{"compound": "MgCN2", "space_group": "R-3m", "method": "r2SCAN+rVV10", "strength per volume of all the infrared lines between 1800 and 2500 cm⁻¹ [km/mol per Å³]": 54.42}